Simulation summary

CsTlCu2Cl4 (100) [I222, #23], 18.4 Å thick film | PBEsol | ionization energy: 5.4 eV